Compound & Space group & Case & Method & Remark & Result & experiment \\
\hline
Ca$_{5}$Zn$_{12}$GaSb$_{12}$ & P$\bar{3}$1m, #162 & - & HSEsol & - & theoretical band gap 0.0 eV & - \\
AgAlO2 & P63/mmc & neutral O vacancy, O-rich & r²SCAN & - & formation energy 5.0 eV & - \\
PdCrO$_{2}$ & R$\bar{3}$m, #166 & - & r²SCAN & - & bulk modulus 190 GPa & - \\
SrIn2P2 & P63/mmc & - & r²SCAN+rVV10 & - & net magnetic moment 0.0 μB per atom & - \\
AgPt2SeS2 & C2/m & (001) surface & r²SCAN+rVV10 & - & ionization potential 5.2 eV & - \\
Ti$_{2}$Ir$_{2}$Au$_{2}$Al & I4/mmm, #139 & - & r²SCAN & - & bulk modulus 190 GPa & - \\
LiMg$_{14}$Ni$_{4}$MoO$_{20}$ & P2$_{1}$/m, #11 & - & r²SCAN+U & - & shear modulus 122 GPa; Young's modulus 296 GPa & - \\
NbMo2O6 & P42/mnm & (210) surface & r²SCAN & - & surface energy 1.4 J/m² & - \\
TlB2C6 & P6/mmm & - & r²SCAN & - & density 3.87 g/cm³; energy above competing phases 171 meV/atom; cohesive energy 6.55 eV/atom; states at Fermi level 0.27 per eV per atom & - \\
Mo2N & I41/amd & - & GGA-PBEsol & - & density 9.68 g/cm³; energy above competing phases 16 meV/atom; states at Fermi level 0.75 per eV per atom & density = 9.3 g/cm³ (β, tetragonal) \\
RaBa$_{3}$Al$_{8}$O$_{16}$ & P$\bar{3}$1m, #162 & - & HSE06 & - & theoretical band gap 5.9 eV & - \\
Y$_{5}$AlSi$_{6}$O$_{21}$ & C2, #5 & - & a learned potential, harmonic, on a structure that the potential relaxed and DFT didn't & - & lowest optical phonon at Γ (negative if imaginary) by a learned potential 66 cm⁻¹; highest phonon at Γ without the LO shift by a learned potential 1106 cm⁻¹; lowest phonon among the waves that double the cell (negative if imaginary) by a learned potential 47 cm⁻¹; most imaginary phonon (negative, or 0 if there is none) by a learned potential 0 cm⁻¹; top of the phonon spectrum by a learned potential 1152 cm⁻¹; mean phonon frequency by a learned potential 472 cm⁻¹ & - \\
GaSnSbSiS$_{6}$ & P$\bar{1}$, #2 & - & optB86b-vdW & - & formation energy -0.5 eV per atom & - \\
Rh$_{3}$Pt$_{8}$Ge & P$\bar{3}$m1, #164 & - & r²SCAN & the magnetic order is undecided & net magnetic moment 0.2 μB per atom & - \\
Ba$_{26}$TmO$_{26}$N & Fm$\bar{3}$m, #225 & - & r²SCAN0 & - & density 6.19 g/cm³ & - \\
RbNbO$_{3}$ (rubidium niobate) & R3m, #160 & - & GGA-PBEsol & - & net magnetic moment 0.0 μB per atom & - \\
In5RhTe3O18 & C2 & - & r²SCAN+rVV10 & - & bulk modulus 176 GPa & - \\
rock-salt niobium carbide & Fm$\bar{3}$m, #225 & Ga at infinite dilution & r²SCAN & - & heat of solution of Ga on Nb's site 2.50 eV; heat of solution of Ga on Nb's site at saturation 2.54 eV; change of volume by one atom of Ga on Nb's site -1.1 Å³; binding energy of Ga on Nb's site with a vacancy 0.23 eV & - \\
Ca$_{2}$HgO$_{2}$(O$_{2}$) & C2/m, #12 & - & the study of doping limits (r²SCAN, against HSE06's band edges) & - & p-type doping limit above the valence-band top -0.30 eV; n-type doping limit below the conduction-band bottom 0.85 eV & - \\
(0001) rhombohedral Sc₂BiYS₆ surface & R3 & - & r²SCAN & - & surface energy 0.5 J/m² & - \\
Pd$_{2}$ThS$_{4}$ & I4$_{1}$/a, #88 & - & HSE06 & - & theoretical band gap 1.7 eV & - \\
Sc$_{3}$AsS$_{3}$ & P4$_{1}$, #76 & (110) facet & r²SCAN & - & surface energy 0.6 J/m² & - \\
Y$_{5}$TaWO$_{12}$ & P$\bar{1}$, #2 & - & r²SCAN & - & bulk modulus 168 GPa & - \\
RuSbAs & P2$_{1}$2$_{1}$2$_{1}$, #19 & - & r²SCAN & - & bulk modulus 141 GPa & - \\